2×1-reconstructed Si(100) with both atoms of each dimer terminated by one H apiece, reaction SiH4 → SiH3* + H* (opening one of the surface's Si-Si bonds), cell footprint 1.18 nm² | optB88-vdW//r2SCAN+rVV10 (remark: r2SCAN+rVV10 missed its lab check on barriers) | activation barrier (from the adsorbed state) 2.28 eV | transition-state energy (relative to the separated reactants) 2.01 eV
amorphous SiO2 with 4.1 OH per nm², reaction O-H* + InMe3 → O-InMe2* + CH4 (first ligand exchange), 1.45 nm² cell | HSE06-D3(BJ)//r2SCAN+rVV10 (remark: r2SCAN+rVV10 missed its lab check on barriers; one patch of a glass that a learned potential made) | activation barrier (from the adsorbed state) 0.21 eV | transition-state energy (relative to the separated reactants) -0.58 eV | reverse barrier (from the adsorbed products) 1.38 eV